Computed values

rhombohedral Ba5Mn2Te2F10 in R-3m, #166 by r2SCAN+U -> total magnetic moment per atom 0.00 μB per atom
hexagonal NiIn in P6/mmm, #191 by BEEF-vdW -> total magnetic moment per atom 0.00 μB per atom
orthorhombic Ca4Ni5Si10 in Immm, #71 by r2SCAN meta-GGA -> total magnetic moment per atom 0.00 μB per atom
tetragonal MnNi2BeP in P4/nmm, #129 by r2SCAN+rVV10 -> total magnetic moment per atom 0.00 μB per atom
orthorhombic CaB2C6 in Fmm2, #42 by DFT-LDA -> total magnetic moment per atom 0.00 μB per atom
tetragonal Sr2GaTcO6 in P4/mmm, #123 by r2SCAN meta-GGA -> total magnetic moment per atom 0.20 μB per atom
orthorhombic In2SnTeBr2 in Cmmm, #65 by r2SCAN+rVV10 -> total magnetic moment per atom 0.00 μB per atom
Li2CrO3 in C2/c by r2SCAN meta-GGA -> total magnetic moment per atom 0.33 μB per atom
Ni3Pd3Si2B in P-62m by r2SCAN meta-GGA -> total magnetic moment per atom 0.00 μB per atom
hexagonal La2Cu3Si in P6/mmm, #191 by r2SCAN meta-GGA -> total magnetic moment per atom 0.00 μB per atom
trigonal NaBaBiF6 in P3, #143 by HSE06 hybrid DFT -> total magnetic moment per atom 0.00 μB per atom
LaAcAg2As4 in Cmm2 by r2SCAN+rVV10 -> total magnetic moment per atom 0.00 μB per atom
trigonal Cs7Sm2Zn7 in P-3m1, #164 by r2SCAN meta-GGA (remark: 4f moments left out) -> total magnetic moment per atom 0.00 μB per atom
orthorhombic CoPtO3 in Cmmm, #65 by r2SCAN+U -> total magnetic moment per atom 0.60 μB per atom
tetragonal ReAlSi in I4mm, #107 by r2SCAN meta-GGA -> total magnetic moment per atom 0.00 μB per atom
orthorhombic K6LaSb3 in Cmc21, #36 by r2SCAN+rVV10 -> total magnetic moment per atom 0.00 μB per atom
CsK2Cu3Sb2 in R-3m by r2SCAN meta-GGA -> total magnetic moment per atom 0.00 μB per atom
trigonal LaSc(BO3)2 in P-31c, #163 by DFT (PBE) -> total magnetic moment per atom 0.00 μB per atom
monoclinic KVO3 in C2/m, #12 by r2SCAN meta-GGA -> total magnetic moment per atom 0.00 μB per atom
LiCeCuP2 in P3m1 by r2SCAN meta-GGA -> total magnetic moment per atom 0.00 μB per atom
Bi2CuO4 in I4cm by r2SCAN meta-GGA -> total magnetic moment per atom 0.00 μB per atom
cubic TcAl4 in Im-3m, #229 by r2SCAN meta-GGA -> total magnetic moment per atom 0.00 μB per atom
cubic Rb2AgScCl6 in Fm-3m, #225 by r2SCAN+rVV10 -> total magnetic moment per atom 0.00 μB per atom
RbVMoCl6 in P3m1 by r2SCAN+U -> total magnetic moment per atom 0.67 μB per atom